Simulation summary

Calculations on an O vacancy with 2 Al in place of 2 Hf beside it near the interface of monoclinic HfO2(001) on amorphous SiO2 (0.7 Å into the monoclinic HfO2 from interface 1) with TASK (remark: one site in one model; the same calculation in HSE06 missed its lab check) yield a transition level above valence band of monoclinic HfO2 (+2/0) of 0.49 eV and a transition level above valence band of monoclinic HfO2 (0/-2) of 5.23 eV.